Calculated properties

Task: estimate the PBE0 result for a Ta_{Hf}-Si_{Hf} pair in hafnium oxide (HfO2) (Pca21, no. 29) (remark: some electrons of Si_Hf–Ta_Hf(-7) may be the host's own; Si_Hf–Ta_Hf(-7) may not be converged; some electrons of Ta_Hf(-5) may be the host's own; Ta_Hf(-5) may not be converged).
Answer: binding energy (positive if they attract) (Si_Hf(-2) + Ta_Hf(-5) → Si_Hf–Ta_Hf(-7)) -0.82 eV

Q: What does PBE0 give for an Y_{Zr}-Sc_{Zr} pair in baddeleyite (ZrO2)?
A: The binding energy (positive if they attract) (Sc_Zr(-1) + Y_Zr(-1) → Sc_Zr–Y_Zr(-2)) is -0.14 eV.

Q: What does DFT-HSE06 give for an Y_{Zr}-Ga_{Hf} pair in ordered Hf0.5Zr0.5O2 (Pc, no. 7) (ordered alloy structure) (remark: the host may rearrange around Ga_Hf–Y_Zr(+2); the host may rearrange around Ga_Hf(+1); the host may rearrange around Y_Zr(+1))?
A: The binding energy (positive if they attract) (Fermi level at the host's own trapped hole's level) is 1.19 eV.

Task: estimate the PBE0 result for C on B's site next to Si on B's site in BN (F-43m).
Answer: binding energy (positive if they attract) (C_B(+1) + Si_B(+1) → C_B–Si_B(+2)) -0.82 eV and binding energy (positive if they attract) (C_B(-1) + Si_B(+1) → C_B–Si_B(0)) 1.95 eV

Task: estimate the PBE0 result for a V_{Al}-Ga_{Al} pair in theta-Al2O3 (C2/m, no. 12).
Answer: binding energy (positive if they attract) (Ga_Al(0) + v_Al(0) → Ga_Al–v_Al(0)) -0.19 eV, binding energy (positive if they attract) (Ga_Al(0) + v_Al(-1) → Ga_Al–v_Al(-1)) -0.19 eV and binding energy (positive if they attract) (Ga_Al(0) + v_Al(-2) → Ga_Al–v_Al(-2)) 0.14 eV

Q: What does DFT-HSE06 give for a Te_{As}-Sn_{Ga} pair in zinc blende GaAs (F-43m, no. 216)?
A: The binding energy (positive if they attract) (Fermi level at the valence band's top) is -0.48 eV, the binding energy (positive if they attract) (Fermi level at mid-gap) is -0.48 eV, the binding energy (positive if they attract) (Fermi level at the conduction band's bottom) is -0.07 eV and the binding energy (positive if they attract) (between neutral defects) is -0.07 eV.

Q: What does DFT-HSE06 give for a Si_{Hf}-Al_{Si} pair in hafnon (HfSiO4) (remark: Al_Si–Si_Hf can rearrange into a lower defect)?
A: The binding energy (positive if they attract) (Fermi level at mid-gap) is 0.69 eV, the binding energy (positive if they attract) (Fermi level at the conduction band's bottom) is -0.27 eV and the binding energy (positive if they attract) (between neutral defects) is 1.04 eV.

Task: estimate the DFT-r2SCAN result for a Re_{Mo}-P_{S} pair in 2H-MoS2 (P63/mmc, no. 194) (remark: the donor level of Re_Mo is probably too deep).
Answer: binding energy (positive if they attract) (P_S(-1) + Re_Mo(+1) → P_S–Re_Mo(0)) 0.68 eV

Q: What does DFT-HSE06 give for a H_{i}-O_{N} pair in beta-Si3N4 (P63/m, no. 176) (remark: the host may rearrange around O_N–H_i(0))?
A: The binding energy (positive if they attract) (Fermi level at mid-gap) is 1.74 eV.

Q: What does DFT-HSE06 give for a B_{Si}-B_{C} pair in 3C-SiC (F-43m, no. 216)?
A: The binding energy (positive if they attract) (B_C(+1) + B_Si(0) → B_C–B_Si(+1)) is 1.63 eV, the binding energy (positive if they attract) (B_C(0) + B_Si(0) → B_C–B_Si(0)) is 1.76 eV, the binding energy (positive if they attract) (B_C(0) + B_Si(-1) → B_C–B_Si(-1)) is 0.64 eV and the binding energy (positive if they attract) (B_C(-1) + B_Si(-1) → B_C–B_Si(-2)) is -0.53 eV.

Q: What does PBE0 give for a N_{O}-Ga_{Sn} pair in cassiterite (SnO2) (remark: Ga_Sn–N_O(+4) may not be converged; N_O(+4) may not be converged; the host may rearrange around N_O(+4))?
A: The binding energy (positive if they attract) (Ga_Sn(0) + N_O(+4) → Ga_Sn–N_O(+4)) is 4.48 eV.

Task: estimate the DFT-r2SCAN result for a Sn_{C}-As_{C} pair in diamond (C) (remark: As_C–Sn_C(+1) may not be converged).
Answer: binding energy (positive if they attract) (As_C(+1) + Sn_C(0) → As_C–Sn_C(+1)) -2.92 eV

Task: estimate the DFT-HSE06 result for a P_{Te}-Na_{Cd} pair in zinc blende CdTe (F-43m, no. 216).
Answer: binding energy (positive if they attract) (Na_Cd(-1) + P_Te(-1) + h⁺ → Na_Cd–P_Te(-1)) 0.41 eV and binding energy (positive if they attract) (Na_Cd(-1) + P_Te(-1) → Na_Cd–P_Te(-2)) -0.67 eV

Task: estimate the PBE0 result for a Sn_{Si}-Mg_{Si} pair in alpha-quartz SiO2 (P3221, no. 154) (remark: the host may rearrange around Mg_Si–Sn_Si(0); the host may rearrange around Mg_Si(0)).
Answer: binding energy (positive if they attract) (Mg_Si(0) + Sn_Si(0) → Mg_Si–Sn_Si(0)) 1.44 eV

Task: estimate the DFT-HSE06 result for a Si_{Sb}-Si_{Sb} pair in cubic GaSb.
Answer: binding energy (positive if they attract) (Si_Sb(-1) + Si_Sb(-1) → Si_Sb–Si_Sb(-2)) -0.25 eV

Task: estimate the DFT-HSE06 result for a Be_{Ga}-Be_{Ga} pair in wurtzite GaN (P63mc, no. 186) (remark: the host may rearrange around Be_Ga–Be_Ga(+1)).
Answer: binding energy (positive if they attract) (Be_Ga(0) + Be_Ga(0) + h⁺ → Be_Ga–Be_Ga(+1)) 1.10 eV

Q: What does DFT-r2SCAN give for Ga on Mg's site next to N on O's site in MgO (Fm-3m) (remark: Ga_Mg–N_O(+4) may not be converged)?
A: The binding energy (positive if they attract) (Ga_Mg(+1) + N_O(+3) → Ga_Mg–N_O(+4)) is -0.78 eV.

Task: estimate the DFT-HSE06 result for Ge on Y's site next to Hf on Y's site in cubic Y2O3 (Ia-3) (remark: some electrons of Ge_Y(-2) may be the host's own).
Answer: binding energy (positive if they attract) (Ge_Y(-2) + Hf_Y(+1) → Ge_Y–Hf_Y(-1)) 0.93 eV and binding energy (positive if they attract) (Ge_Y(-2) + Hf_Y(0) → Ge_Y–Hf_Y(-2)) 1.04 eV

Q: What does DFT-r2SCAN give for Ge on Si's site next to Zn on Si's site in diamond cubic Si (Fd-3m)?
A: The binding energy (positive if they attract) (Ge_Si(0) + Zn_Si(0) → Ge_Si–Zn_Si(0)) is 0.08 eV, the binding energy (positive if they attract) (Ge_Si(0) + Zn_Si(-1) → Ge_Si–Zn_Si(-1)) is 0.08 eV and the binding energy (positive if they attract) (Ge_Si(0) + Zn_Si(-2) → Ge_Si–Zn_Si(-2)) is 0.05 eV.

Q: What does DFT-r2SCAN give for Sb on Ge's site next to interstitial O in diamond-cubic Ge (Fd-3m)?
A: The binding energy (positive if they attract) (Sb_Ge(+1) + O_i(0) → Sb_Ge–O_i(+1)) is -0.01 eV.

Q: What does DFT-r2SCAN give for Na on Ca's site next to Y on Ca's site in CaF2 (Fm-3m)?
A: The binding energy (positive if they attract) (Na_Ca(0) + Y_Ca(+1) → Na_Ca–Y_Ca(+1)) is 0.13 eV and the binding energy (positive if they attract) (Na_Ca(-1) + Y_Ca(+1) → Na_Ca–Y_Ca(0)) is 0.57 eV.

Q: What does DFT-r2SCAN give for a vacancy of In next to a vacancy of O in InGaZnO4 (P2/m) (an ordered alloy) (remark: the host may rearrange around v_In–v_O(+2); a lower state of v_In–v_O(+2) may be missing; the host may rearrange around v_In(0))?
A: The binding energy (positive if they attract) (v_In(0) + v_O(+2) → v_In–v_O(+2)) is 1.17 eV.

Task: estimate the DFT-HSE06 result for N on O's site next to a vacancy of O in hexagonal La2O3 (P-3m1) (remark: the host may rearrange around N_O(+2); a level of N_O–v_O may be missing).
Answer: binding energy (positive if they attract) (N_O(+2) + v_O(+2) → N_O–v_O(+4)) -0.33 eV

Q: What does DFT-r2SCAN give for C on O's site next to Zn on In's site in bixbyite In2O3 (Ia-3) (remark: C_O–Zn_In(+5) may not be converged; C_O(+6) may not be converged)?
A: The binding energy (positive if they attract) (C_O(+6) + Zn_In(-1) → C_O–Zn_In(+5)) is 4.04 eV.